{"compound": "non-crystalline SiO2 carrying 4.1 Si-CH3 terminations per nm² of surface", "system": "O atom (in a molecule with no bond to the surface; bonded to C) of intact adsorbed benzaldehyde, coverage 0.69 per nm²", "method": "HSE06 ΔSCF on r2SCAN+rVV10 geometries", "remark": "its lab check passed, but had no case like this; one small patch, and a learned potential made the glass; at best metastable, as a reacted form is lower", "O 1s binding energy (referenced to the vacuum level of the adsorbate-free surface, calibrated to one measured line) [eV]": 536.26, "O 1s core-level shift with respect to the substrate line [eV]": -1.02}
{"compound": "the gas-phase reaction Al(N(CH3)2)2(EtCp) → Al(cyclo[C(CHCH3)CHCHCHCH])(N(CH3)2) + HN(CH3)2", "method": "transition-state theory on CCSD(T)//PBE0-D3(BJ) with Lindemann falloff", "remark": "the same calculation in ωB97M-V missed its lab check on main-group rates; the saddle lies below the separated products", "log10 of an upper bound on the rate constant in s⁻¹ at 300 °C, in 100 Pa of N2": -1.5}
{"compound": "amorphous gallium zinc oxide with an atomic Ga:Zn ratio of 1:5", "system": "O atom (bonded to 1 Ga and 2 Zn; 3.77 Å from the defect) at interstitial H (charge -1; as a hydroxyl; nearest metals Zn at 2.4 Å, Zn at 2.4 Å, Zn at 2.6 Å, Zn at 2.6 Å and Zn at 2.7 Å)", "method": "r²SCAN", "remark": "such values missed their lab check; a learned potential made the glass; metals trap two of the electrons, and in HSE06 such forms are almost never as stable as charge +1; includes a lasting rearrangement of the glass", "¹⁷O quadrupolar coupling constant C_Q [MHz]": 4.66, "η (EFG)": 0.54}
{"compound": "an adatom of H on the Se face on free-standing monolayer WSSe (Janus 2H)", "method": "HSE", "thermodynamically stable charge state with the Fermi level at mid-gap [e]": 0.00, "highest thermodynamically stable charge state [e]": 1, "lowest stable charge state [e]": -1}
{"compound": "gaseous SnF4(SMe2)", "system": "name: (dimethyl sulfide)tetrafluorotin", "method": "ωB97X-D3(BJ)", "θ_max(F–Sn–S) [degrees]": 176}
{"compound": "SiCl2OCH(CH2N(CH3)2)(CH3) adsorbate on Ni–Si-terminated NiSi(111)", "method": "optB88-vdW//rev-vdW-DF2", "remark": "the same calculation in rev-vdW-DF2 missed its lab check", "formation energy (against CH4(g), NH3(g), H2O(g), SiH4(g), HCl(g) and H2(g)) [eV]": -0.13}
{"compound": "amorphous In-Ga-Zn oxide (In:Ga:Zn = 1:1:4)", "system": "In atom (neighbours O at 2.16, 2.18, 2.21, 2.26, 2.35 and 2.39 Å; nearest metal Ga at 3.12 Å; 2.72 Å from the defect) at interstitial H (charge +1; as a hydroxyl; nearest metals Zn at 2.5 Å, Zn at 2.5 Å, In at 2.6 Å, Zn at 2.7 Å and In at 2.7 Å)", "method": "r²SCAN", "remark": "such values missed their lab check, which had only other elements; a learned potential made the glass; includes a lasting rearrangement of the glass", "¹¹⁵In NMR quadrupolar coupling parameter C_Q [MHz]": 233, "η (EFG)": 0.06}
{"compound": "Cu(111) with adsorbed SiHCl", "method": "RPBE//rev-vdW-DF2", "remark": "the same calculation in rev-vdW-DF2 missed its lab check", "formation energy relative to SiH4(g), HCl(g) and H2(g) [eV]": -0.52}
{"compound": "molybdenum phosphide", "space_group": "P-6m2, no. 187", "system": "Co dissolved, rich limits set by the pure elements or spontaneous vacancies, ignoring other compounds", "method": "optB86b-vdW on r2SCAN geometries", "remark": "not checked against measurements", "Q_int (equilibrium, Mo-rich, from the most stable site) [eV]": 2.64, "Q_int (equilibrium, P-rich, from the most stable site) [eV]": 4.01}
{"compound": "amorphous InGaZnO4 of low density (5.53 g/cm³)", "system": "O atom (bonded to 3 In; 2.82 Å from the defect) at interstitial H (charge +1; as a hydroxyl; nearest metals Zn at 2.3 Å, Zn at 2.4 Å, In at 2.5 Å, Ga at 2.7 Å and Ga at 3.4 Å)", "method": "HSE06 on r2SCAN geometries", "remark": "such values missed their lab check; a learned potential made the glass", "¹⁷O quadrupolar coupling constant C_Q [MHz]": 5.89}
{"compound": "wurtzite aluminum nitride", "system": "native N interstitial (N_i), charge +2, spin 1/2, about C1 symmetry, nucleus: N with 4 Al at 1.82 to 1.91 Å, 2.84 Å from the atom with the most spin", "method": "HSE", "remark": "the sign means little, as η is near 1", "e²Qq/h (¹⁴N) [MHz]": 0.35, "quadrupole asymmetry parameter": 0.94}
{"compound": "F on O's site in amorphous In-Ga-Zn oxide (In:Ga:Zn = 1:3:6)", "system": "at an O site originally bonded to Ga at 1.85 Å, Zn at 1.96 Å, Zn at 2.05 Å, In at 2.63 Å, Fermi level at the conduction band minimum, against ½F2 and ½O2", "method": "HSE", "remark": "a learned potential made the glass; not checked against measurements; one site in one model", "E_f (q = +1) [eV]": -0.46, "E_f (q = -1) [eV]": 0.36}
{"compound": "wurtzite-structure AlN containing 16.7 at.% calcium and 16.7 at.% titanium relative to total cations", "system": "stress-free, one quasi-random Al32Ca8Ti8N48 cell", "method": "DFT-LDA", "remark": "the same calculation in HSE06 missed its lab check", "calculated energy gap (counting any defect levels) [eV]": 1.34}
{"compound": "bare C54-TiSi2(001) versus amorphous SiO2 with 4.1 OH per nm²", "system": "initial uptake of bis(cyclopentadienyl)dihydridomolybdenum with no inhibitor, precursor at 10 Pa", "method": "transition-state theory on rev-vdW-DF2//r2SCAN+rVV10 (no better than guessing on published processes)", "remark": "this method missed its lab check on sticking probabilities; first steps on ideal surfaces, not a film's selectivity; one patch of a glass that a learned potential made; the limits are for a further step that takes 1 s or no time; the slab has a lower form; this approach missed its lab check on selectivity; uptake on SiO2 may be too high; uptake on TiSi2(001) may be too high", "lower limit of the base-10 logarithm of the rate of uptake on TiSi2(001) relative to that on SiO2 at 150 °C": 4.5, "lower limit of the base-10 logarithm of the rate of uptake on TiSi2(001) relative to that on SiO2 at 250 °C": 4.5, "upper end of the estimated range of log10 of the TiSi2(001)-to-SiO2 uptake rate ratio at 150 °C": 7.5, "upper end of the estimated range of log10 of the TiSi2(001)-to-SiO2 uptake rate ratio at 250 °C": 6.9}
{"compound": "free-standing (111) slab of polar orthorhombic (Pca21) ZrO2 with 3 cation layers", "system": "polar axis c, with 4 H2O taken up on each face and 1 × (H⁺ taken off on the positive face and H⁺ added on the negative face) per 46 Å² cell", "method": "r2SCAN+rVV10", "remark": "not checked against measurements", "average bond length d_avg in cation layer 1 counted from the face on the positive side of the polarization [angstrom]": 2.154, "average bond length d_avg in cation layer 2 counted from the face on the positive side of the polarization [angstrom]": 2.147, "average bond length d_avg in cation layer 3 counted from the face on the positive side of the polarization [angstrom]": 2.147}
{"compound": "zirconium palladium antimonide (ZrPdSb)", "space_group": "Pnma, no. 62", "system": "r2SCAN structure, axes b < a < c", "method": "LAK", "ρλ along the a axis at constant λ [×10⁻¹⁶ Ω m²]": 21.0, "b-axis ρ₀λ figure of merit in the constant-mean-free-path approximation [×10⁻¹⁶ Ω m²]": 36.6, "(ρ₀λ)_c, constant mean free path [×10⁻¹⁶ Ω m²]": 29.3, "ρ·λ (constant-MFP model, with ρ taken as 3/Tr σ) [×10⁻¹⁶ Ω m²]": 27.5}
{"compound": "surface-bound SiClF2 on silicon-terminated Mo5Si3(110)", "method": "rev-vdW-DF2", "net QTAIM charge on the adsorbate [e]": -0.38, "work-function difference between the surface with and without the adsorbate, one adsorbate per 1.01 nm² [eV]": 0.47, "largest harmonic frequency of the adsorbed species [cm-1]": 838}
{"compound": "gaseous BEt", "system": "name: ethylboron", "method": "ωB97M-V//ωB97X-D3(BJ)", "B 2p character of the orbital vacated on vertical ionization [%]": 40, "B 2s character of the orbital vacated on vertical ionization [%]": 38, "C 2p character of the orbital vacated on vertical ionization [%]": 11, "H 1s character of the orbital vacated on vertical ionization [%]": 4, "contribution from outside the free atoms' occupied shells to the orbital emptied by vertical ionisation [%]": 5, "hole-orbital RMS radius (vertical ionisation) [angstrom]": 1.4}
{"compound": "free pair of neutral boron and gold atoms", "system": "lowest electronic state found, classical scattering by the repulsive part of the potential, by centre-of-mass energy", "method": "scalar-relativistic CCSD(T)", "remark": "not checked against measurements", "momentum-transfer cross section at 100 eV [Å²]": 2.60, "momentum-transfer cross section at 300 eV [Å²]": 1.56, "momentum-transfer cross section at 1000 eV [Å²]": 0.757, "momentum-transfer cross section at 3000 eV [Å²]": 0.344}
{"compound": "the gas-phase reaction Co(acac)3 + NH3 → Co(NH2)(acac)2 + Hacac", "system": "acac: acetylacetonato", "method": "PBE0-D3(BJ)", "absolute value of the TS imaginary frequency [cm-1]": 302, "transition-state N-H bond length (bond being broken) [angstrom]": 1.652, "transition-state Co-O bond length (bond being broken) [angstrom]": 2.018, "d(O-H) of the forming bond in the transition state [angstrom]": 1.045, "d(Co-N) of the forming bond in the transition state [angstrom]": 1.870}
{"compound": "gas-phase ion-pair formation e⁻ + NEt3 → CH3CH2N(CH2)CH2CH3⁺ + CH3⁻ + e⁻", "system": "parent molecule: triethylamine", "method": "B2GP-PLYP-D3(BJ)//ωB97X-D3(BJ)", "remark": "not checked against measurements", "reaction threshold energy from thermochemistry at 0 K [eV]": 8.53}
{"compound": "bare W(110)", "system": "bis(ethylcyclopentadienyl)ruthenium adsorbed on a full inhibitor layer of bis(dimethylamino)dimethylsilane (bound by SiMe2(NMe2)2 → SiC4H12N* + C2H6N*; 1.3 per nm²), less one molecule per cell,, 1.48 nm² cell", "method": "transition-state theory on optB88-vdW//r2SCAN+rVV10", "remark": "not checked against measurements; with estimated vibrations", "molecular desorption activation energy from the local Arrhenius slope at 250 °C [eV]": 3.01, "log10 of the molecular desorption rate constant in s⁻¹ at 150 °C": -17.2, "log10 of the molecular desorption rate constant in s⁻¹ at 250 °C": -10.3, "log10 of the molecular desorption rate constant in s⁻¹ at 350 °C": -5.7}
{"compound": "CH3NCH* on the Ni-terminated δ-Ni2Si(100) surface (axes b < a < c)", "method": "rev-vdW-DF2", "minimum bond length from adsorbed-species carbon to surface nickel [angstrom]": 1.88, "minimum bond length from adsorbed-species nitrogen to surface nickel [angstrom]": 1.93, "longest C-H bond length in the adsorbate [angstrom]": 1.11, "longest C-N bond length in the adsorbate [angstrom]": 1.46}
{"compound": "loss of one O atom from adsorbed POF3 to the Rh(211) surface, leaving PF3* and O*", "method": "r2SCAN+rVV10//rev-vdW-DF2", "remark": "the same calculation in rev-vdW-DF2 missed its lab check; the slab's lower magnetic state isn't used", "barrier height from the adsorbed reactant to the transition state [eV]": 0.12, "E_TS − E(gas-phase reactant) [eV]": -0.92}
{"compound": "polar o-Hf0.5Zr0.5O2 co-doped on the cation sublattice with Ge (6.25%) and Ti (6.25%)", "system": "stress-free, one quasi-random Hf14Zr14Ge2Ti2O64 cell, single domain, axis 1 the long one and 3 along the polarization as counted from fluorite", "method": "HSE", "remark": "not checked against measurements; the polar phase is strongly distorted; uncertain, as one strain is very soft; functionals disagree widely", "piezoelectric modulus d33 [pm/V]": -13.2}
{"compound": "SiO2 on 4H-SiC(11-20)", "system": "C atom (bonded to 3 Si at 1.79 to 1.81 Å; 0.0 Å from the defect's centre; 0.8 Å into the 4H-SiC from the interface) at a C dangling bond (backed by three Si) (charge -1; 0.8 Å into the 4H-SiC from the interface) in a stack", "method": "r2SCAN ΔSCF on HSE06 geometries", "remark": "atoms' shifts narrowly missed their lab check; one small model of the interface", "C 1s core-level shift (CLS) referenced to the average binding energy inside the 4H-SiC with the defect absent [eV]": -2.00}
{"compound": "the gas-phase dissociative ionization e⁻ + RhH(PF3)3 → RhH(PF3)2 + PF3⁺ + 2 e⁻", "method": "PBE0-D3(BJ)//ωB97X-D3(BJ)", "remark": "not checked against measurements", "reaction threshold energy from thermochemistry at 0 K [eV]": 12.97}
{"compound": "a regular Si-Si bond with added 2 F near the interface of nitrided SiO2 on Si(001)", "system": "1.2 Å into the Si from interface 1", "method": "r²SCAN", "remark": "one site in one model; not checked against measurements", "E_b relative to 2 free F atoms (positive if bound), at fixed charge q = 0 [eV]": 9.63, "binding energy (positive if bound) relative to 2 free F atoms (Fermi level at the VBM of Si) [eV]": 9.63, "binding energy (positive if bound) relative to 2 free F atoms (Fermi level at mid-gap of Si) [eV]": 9.63, "binding energy (positive if bound) relative to 2 free F atoms (Fermi level at the CBM of Si) [eV]": 9.63}
{"compound": "amorphous indium zinc oxide with an atomic In:Zn ratio of 1:1", "system": "O atom (bonded to 2 In and 2 Zn at 1.93 to 2.24 Å), defect-free, quenched sample 4", "method": "r²SCAN", "remark": "such values missed their lab check; a learned potential made the glass", "¹⁷O quadrupolar coupling constant C_Q [MHz]": -1.74, "η (EFG)": 0.28}
{"compound": "clean p(2×2)-reconstructed Si(100) surface with asymmetric dimers", "system": "SiH4 adsorbed, 1.18 nm² cell", "method": "transition-state theory on r2SCAN+rVV10", "molecular desorption activation energy from the local Arrhenius slope at 250 °C [eV]": 0.34, "log10 of the prefactor of molecular desorption in s⁻¹ at 250 °C": 14.8, "log10 of the molecular desorption rate constant in s⁻¹ at 150 °C": 10.7, "log10 of the molecular desorption rate constant in s⁻¹ at 250 °C": 11.5, "log10 of the molecular desorption rate constant in s⁻¹ at 350 °C": 12.0, "log10 of the molecular desorption rate constant in s⁻¹ at 450 °C": 12.4}
{"compound": "a-HfO2 slab with 6.7 surface OH per nm²", "system": "reaction O-H* + BuCN → O-(BuCN·H)* (BuCN = pentanenitrile), 1.19 nm² cell, gas at 10 Pa", "method": "transition-state theory on ωB97M-V//r2SCAN+rVV10", "remark": "r2SCAN+rVV10 missed its lab check on sticking probabilities; one patch of a glass that a learned potential made", "activation energy for reaction out of the adsorbed state from the Arrhenius equation at 250 °C [eV]": 1.53, "log10[k(250 °C)/s⁻¹] for the adsorbed precursor state reacting": -4.2, "log k_b (base 10, backward reaction, s⁻¹) at 250 °C": -1.4, "log10 of the one-way (forward) rate per site in s⁻¹ at 250 °C, with no reverse reaction": -6.8}
{"compound": "one Na atom on free-standing monolayer 1H-MoTe2 with O in place of one Te of the upper face", "system": "where it lands from above, in a periodic sheet of 63 atoms", "method": "HSE06+rVV10 on r2SCAN+rVV10 geometries", "highest occupied level relative to vacuum on the atom side [eV]": -4.45, "lowest unoccupied eigenvalue aligned to the electrostatic vacuum potential on the atom's side [eV]": -3.48}